DFT (r2SCAN) run on Cd on ZnSe(001) finished: interfacial energy γ = 0.102 J/m2
r2SCAN+rVV10 run on α-Al(100)/orthorhombic CaSc2O4(100) (remark: this method failed a lab check: work of separation) finished: interfacial work of separation = 0.900 J/m2
r2SCAN+rVV10 with HSE06 band edges run on SrFI/HfSe3 bilayer (remark: this method failed a lab check: barrier for holes) finished: hole barrier from HfSe3 into SrFI = 1.52 eV
r2SCAN+rVV10 with HSE06 band edges run on F-43m GaSb(110) on F-43m CdS(110) finished: hole barrier from GaSb into CdS = 2.03 eV, electron barrier from CdS into GaSb = 0.536 eV
r2SCAN+rVV10 with HSE06 band edges run on I222 Ag2BaSnSe4(001) on I41/a CaWO4(001) finished: hole barrier from Ag2BaSnSe4 into CaWO4 = 3.86 eV, electron barrier from CaWO4 into Ag2BaSnSe4 = -0.850 eV
r2SCAN+rVV10 run on Cmcm TlI(001) on P21/c Ag2SiS3(001) finished: interfacial work of separation = 0.403 J/m2, shortest nearest-neighbour distance across the interface = 2.85 angstrom, interfacial dipole = -0.428 eV
r2SCAN+rVV10 run on monoclinic ZnWO4(010)/trigonal SiO2(01-11) finished: interfacial work of separation = 0.640 J/m2, shortest nearest-neighbour distance across the interface = 1.66 angstrom, interfacial dipole = -0.795 eV
r2SCAN+rVV10 with HSE06 band edges run on orthorhombic Sr2Ge(100)/rhombohedral InBO3(10-11) finished: hole barrier from Sr2Ge into InBO3 = 4.03 eV, electron barrier from InBO3 into Sr2Ge = 0.0537 eV
r2SCAN+rVV10 with HSE06 band edges run on 1L PtTe2 on a Pt(100) electrode (remark: the sheet didn't stay whole; this method failed a lab check: a barrier's change between two contacts, against spectra) finished: n-type barrier height = 1.00 eV, p-type barrier height = -0.351 eV
r2SCAN+rVV10 run on tetragonal YB4(100)/tetragonal Co2B(110) finished: interfacial work of separation = 3.78 J/m2, shortest nearest-neighbour distance across the interface = 1.99 angstrom, work function of YB4 minus that of Co2B = -1.08 eV
r2SCAN+rVV10 run on Im-3m W(100) on I4/mmm Sr4P2O(001) finished: shortest nearest-neighbour distance across the interface = 2.58 angstrom, interfacial dipole = 2.87 eV
r2SCAN+rVV10 run on cubic TiRu(110)/rhombohedral RbDyO2(10-14) finished: shortest nearest-neighbour distance across the interface = 1.96 angstrom, interfacial dipole = 3.88 eV
r2SCAN+rVV10 run on Sn(100) on TaN-ended tungsten carbide-type TaN(10−11) finished: interfacial work of separation = 2.01 J/m2, adhesion work (no more than twice the surface energy of the metal) = 1.19 J/m2, contact angle = 0 degrees, interlayer distance at the interface = 2.25 angstrom
r2SCAN+rVV10 run on trigonal SrMg2Sb2(0001)/hexagonal MoS2(0001) finished: interfacial work of separation = 0.424 J/m2, shortest nearest-neighbour distance across the interface = 2.77 angstrom, interfacial dipole = -0.377 eV
HSE06 + spin-orbit coupling run on In0.5Ga0.5P/In0.3125Al0.6875P on GaAs(001) finished: electron barrier from In0.5Ga0.5P into In0.3125Al0.6875P = -0.165 eV, hole barrier from In0.5Ga0.5P into In0.3125Al0.6875P = 0.312 eV, calculated band gap Eg of In0.5Ga0.5P = 1.94 eV, calculated band gap Eg of In0.3125Al0.6875P = 2.09 eV
r2SCAN+rVV10 run on body-centered tetragonal In(110)/TiSi2(010) (Cmcm) finished: interfacial work of separation = 1.88 J/m2, shortest nearest-neighbour distance across the interface = 2.63 angstrom, work function of In minus that of TiSi2 = 0.188 eV